At the WC level, CrZnN2 [P63mc, hexagonal] shows an electronic DOS in a window of about ±0.4 eV centered on the Fermi energy of 0.107 states/eV per atom.